DFT results

Compound & Space group & Method & Result \\
\hline
orthorhombic La$_2$In$_3$Ge$_3$ & Pmmm & r2SCAN & closest In–Ge contact distance 3.12 Å; closest La–Ge contact distance 3.12 Å; distance between nearest indium atoms 3.25 Å \\
tetragonal Rb$_5$NaO$_2$Se & P4/mmm & r²SCAN + SOC & SOC-induced valence-band spin splitting 0.00 meV; valence-band spin-splitting coefficient α 0.00 eV Å; conduction-band spin splitting 0.00 meV; spin-splitting parameter α of the conduction band 0.00 eV Å \\